Relaxed structures from a DFT study of Ir(cyclo[C(CH2)CHCHCHCH])(cod) adsorbed on Ir(100)

They can include metastable forms and reference structures, such as a clean host or a free molecule. Learned potentials proposed many of the starting structures, and made any amorphous part.

A slab (C14H18Ir126), relaxed in rev-vdW-DF2 with the first 75 atoms held:
158
Lattice="13.643 0 0 0 13.643 0 0 0 27.5" pbc="T T F"
Ir 0 0 6
Ir 2.729 0 6
Ir 5.457 0 6
Ir 8.186 0 6
Ir 10.914 0 6
Ir 0 2.729 6
Ir 2.729 2.729 6
Ir 5.457 2.729 6
Ir 8.186 2.729 6
Ir 10.914 2.729 6
Ir 0 5.457 6
Ir 2.729 5.457 6
Ir 5.457 5.457 6
Ir 8.186 5.457 6
Ir 10.914 5.457 6
Ir 0 8.186 6
Ir 2.729 8.186 6
Ir 5.457 8.186 6
Ir 8.186 8.186 6
Ir 10.914 8.186 6
Ir 0 10.914 6
Ir 2.729 10.914 6
Ir 5.457 10.914 6
Ir 8.186 10.914 6
Ir 10.914 10.914 6
Ir 1.364 1.364 7.929
Ir 4.093 1.364 7.929
Ir 6.822 1.364 7.929
Ir 9.55 1.364 7.929
Ir 12.279 1.364 7.929
Ir 1.364 4.093 7.929
Ir 4.093 4.093 7.929
Ir 6.822 4.093 7.929
Ir 9.55 4.093 7.929
Ir 12.279 4.093 7.929
Ir 1.364 6.822 7.929
Ir 4.093 6.822 7.929
Ir 6.822 6.822 7.929
Ir 9.55 6.822 7.929
Ir 12.279 6.822 7.929
Ir 1.364 9.55 7.929
Ir 4.093 9.55 7.929
Ir 6.822 9.55 7.929
Ir 9.55 9.55 7.929
Ir 12.279 9.55 7.929
Ir 1.364 12.279 7.929
Ir 4.093 12.279 7.929
Ir 6.822 12.279 7.929
Ir 9.55 12.279 7.929
Ir 12.279 12.279 7.929
Ir 0 0 9.859
Ir 2.729 0 9.859
Ir 5.457 0 9.859
Ir 8.186 0 9.859
Ir 10.914 0 9.859
Ir 0 2.729 9.859
Ir 2.729 2.729 9.859
Ir 5.457 2.729 9.859
Ir 8.186 2.729 9.859
Ir 10.914 2.729 9.859
Ir 0 5.457 9.859
Ir 2.729 5.457 9.859
Ir 5.457 5.457 9.859
Ir 8.186 5.457 9.859
Ir 10.914 5.457 9.859
Ir 0 8.186 9.859
Ir 2.729 8.186 9.859
Ir 5.457 8.186 9.859
Ir 8.186 8.186 9.859
Ir 10.914 8.186 9.859
Ir 0 10.914 9.859
Ir 2.729 10.914 9.859
Ir 5.457 10.914 9.859
Ir 8.186 10.914 9.859
Ir 10.914 10.914 9.859
Ir 1.367 1.358 11.803
Ir 4.087 1.364 11.8
Ir 6.818 1.368 11.801
Ir 9.548 1.37 11.798
Ir 12.282 1.362 11.795
Ir 1.374 4.085 11.811
Ir 4.096 4.085 11.8
Ir 6.826 4.094 11.806
Ir 9.554 4.091 11.818
Ir 12.283 4.086 11.809
Ir 1.363 6.819 11.826
Ir 4.09 6.816 11.792
Ir 6.825 6.819 11.806
Ir 9.553 6.828 11.828
Ir 12.286 6.828 11.807
Ir 1.344 9.531 11.838
Ir 12.262 9.546 11.841
Ir 4.093 9.56 11.813
Ir 6.824 9.553 11.827
Ir 9.545 9.566 11.819
Ir 1.365 12.269 11.811
Ir 4.095 12.271 11.819
Ir 6.813 12.284 11.803
Ir 9.542 12.27 11.821
Ir 12.277 12.277 11.802
Ir 2.724 0.001 13.63
Ir 5.447 0.024 13.619
Ir 8.182 0.028 13.608
Ir 10.921 0.004 13.611
Ir 0.003 2.701 13.62
Ir 2.732 2.724 13.627
Ir 5.46 2.731 13.625
Ir 8.185 2.732 13.627
Ir 10.918 2.705 13.624
Ir 0.008 5.418 13.647
Ir 2.76 5.45 13.623
Ir 5.46 5.453 13.624
Ir 8.171 5.453 13.631
Ir 2.759 8.179 13.628
Ir 5.449 8.16 13.613
Ir 2.71 10.91 13.636
Ir 13.627 10.94 13.631
Ir 13.641 13.641 13.627
Ir 10.94 5.447 13.659
Ir 0.027 8.198 13.748
Ir 8.192 8.179 13.657
Ir 10.909 8.164 13.746
Ir 5.41 10.922 13.677
Ir 8.118 10.944 13.731
Ir 10.911 10.947 13.673
H 5.952 10.786 15.502
C 11.633 5.88 15.642
Ir 9.611 9.628 15.575
C 7.138 10.887 15.649
C 13.124 5.725 15.677
C 11.342 7.351 15.735
C 0.062 7.078 15.774
C 12.652 8.049 15.791
H 7.08 8.75 15.793
H 9.015 13.239 15.827
H 6.74 12.957 16.125
H 1.064 7.254 16.163
H 12.748 9.047 16.221
H 13.564 4.913 16.265
H 11.043 5.22 16.292
C 7.593 9.605 16.278
H 10.849 11.911 16.425
H 9.352 7.093 16.462
C 10.176 7.821 16.537
C 7.32 12.112 16.536
C 9.869 11.51 16.714
C 8.784 12.558 16.677
H 6.881 11.887 17.524
H 10.441 7.966 17.596
C 9.884 10.391 17.589
H 8.889 13.188 17.583
C 7.557 9.408 17.794
H 10.87 10.068 17.942
H 7.621 8.323 17.968
H 6.575 9.724 18.194
C 8.72 10.099 18.527
H 8.394 11.046 18.988
H 9.067 9.462 19.354

A slab (C14H18Ir126), relaxed in rev-vdW-DF2 with the first 75 atoms held:
158
Lattice="13.643 0 0 0 13.643 0 0 0 27.5" pbc="T T F"
Ir 0 0 6
Ir 2.729 0 6
Ir 5.457 0 6
Ir 8.186 0 6
Ir 10.914 0 6
Ir 0 2.729 6
Ir 2.729 2.729 6
Ir 5.457 2.729 6
Ir 8.186 2.729 6
Ir 10.914 2.729 6
Ir 0 5.457 6
Ir 2.729 5.457 6
Ir 5.457 5.457 6
Ir 8.186 5.457 6
Ir 10.914 5.457 6
Ir 0 8.186 6
Ir 2.729 8.186 6
Ir 5.457 8.186 6
Ir 8.186 8.186 6
Ir 10.914 8.186 6
Ir 0 10.914 6
Ir 2.729 10.914 6
Ir 5.457 10.914 6
Ir 8.186 10.914 6
Ir 10.914 10.914 6
Ir 1.364 1.364 7.929
Ir 4.093 1.364 7.929
Ir 6.822 1.364 7.929
Ir 9.55 1.364 7.929
Ir 12.279 1.364 7.929
Ir 1.364 4.093 7.929
Ir 4.093 4.093 7.929
Ir 6.822 4.093 7.929
Ir 9.55 4.093 7.929
Ir 12.279 4.093 7.929
Ir 1.364 6.822 7.929
Ir 4.093 6.822 7.929
Ir 6.822 6.822 7.929
Ir 9.55 6.822 7.929
Ir 12.279 6.822 7.929
Ir 1.364 9.55 7.929
Ir 4.093 9.55 7.929
Ir 6.822 9.55 7.929
Ir 9.55 9.55 7.929
Ir 12.279 9.55 7.929
Ir 1.364 12.279 7.929
Ir 4.093 12.279 7.929
Ir 6.822 12.279 7.929
Ir 9.55 12.279 7.929
Ir 12.279 12.279 7.929
Ir 0 0 9.859
Ir 2.729 0 9.859
Ir 5.457 0 9.859
Ir 8.186 0 9.859
Ir 10.914 0 9.859
Ir 0 2.729 9.859
Ir 2.729 2.729 9.859
Ir 5.457 2.729 9.859
Ir 8.186 2.729 9.859
Ir 10.914 2.729 9.859
Ir 0 5.457 9.859
Ir 2.729 5.457 9.859
Ir 5.457 5.457 9.859
Ir 8.186 5.457 9.859
Ir 10.914 5.457 9.859
Ir 0 8.186 9.859
Ir 2.729 8.186 9.859
Ir 5.457 8.186 9.859
Ir 8.186 8.186 9.859
Ir 10.914 8.186 9.859
Ir 0 10.914 9.859
Ir 2.729 10.914 9.859
Ir 5.457 10.914 9.859
Ir 8.186 10.914 9.859
Ir 10.914 10.914 9.859
Ir 1.364 1.361 11.804
Ir 4.085 1.358 11.799
Ir 6.81 1.354 11.803
Ir 9.547 1.356 11.807
Ir 12.283 1.363 11.811
Ir 1.365 4.095 11.807
Ir 4.098 4.096 11.808
Ir 6.832 4.086 11.837
Ir 12.284 4.103 11.821
Ir 1.365 6.819 11.808
Ir 4.098 6.816 11.811
Ir 6.837 6.807 11.836
Ir 9.553 6.796 11.846
Ir 12.268 6.819 11.832
Ir 4.091 9.547 11.806
Ir 9.55 9.539 11.801
Ir 1.367 9.551 11.807
Ir 6.811 9.552 11.796
Ir 12.291 9.557 11.794
Ir 1.367 12.278 11.809
Ir 4.086 12.273 11.805
Ir 6.811 12.275 11.799
Ir 9.548 12.28 11.794
Ir 12.288 12.277 11.797
Ir 9.546 4.117 11.858
Ir 0 -0.001 13.627
Ir 2.726 -0.001 13.627
Ir 0.017 2.727 13.625
Ir 2.725 2.726 13.624
Ir 5.423 2.72 13.618
Ir 10.926 2.719 13.637
Ir 0.018 5.459 13.635
Ir 2.732 5.456 13.628
Ir 5.452 5.454 13.642
Ir 0.009 8.192 13.62
Ir 2.73 8.184 13.627
Ir 5.453 8.188 13.62
Ir 8.179 8.211 13.636
Ir 10.93 8.224 13.642
Ir 2.728 10.911 13.627
Ir 5.456 10.91 13.627
Ir 8.182 10.912 13.611
Ir 10.918 10.926 13.604
Ir 13.641 10.914 13.628
Ir 5.444 13.636 13.623
Ir 8.178 13.594 13.618
Ir 10.921 13.624 13.615
Ir 8.148 2.695 13.692
Ir 10.945 5.45 13.825
Ir 8.191 5.454 13.856
Ir 9.58 7.125 15.645
C 8.955 3.08 15.673
C 10.45 3.074 15.651
C 8.118 1.928 15.766
C 8.477 4.477 15.844
C 10.849 4.508 15.827
H 11.695 8.963 15.843
H 8.598 0.961 15.961
H 8.425 10.466 15.976
H 7.13 8.461 16.053
H 7.11 2.03 16.173
H 10.956 2.312 16.261
H 7.503 4.583 16.338
H 11.825 4.677 16.294
C 9.656 5.196 16.43
C 10.899 8.681 16.548
C 8.076 8.468 16.613
H 10.574 10.783 16.705
H 12.01 6.894 16.911
C 8.638 9.84 16.872
C 10.152 9.862 17.14
C 11.108 7.444 17.206
H 7.574 6.556 17.407
C 8.326 7.351 17.445
H 9.657 5.172 17.532
H 8.075 10.312 17.7
H 10.359 9.903 18.223
C 10.607 7.177 18.605
C 9.099 7.463 18.756
H 10.826 6.132 18.87
H 8.944 8.47 19.171
H 11.19 7.788 19.319
H 8.663 6.766 19.487
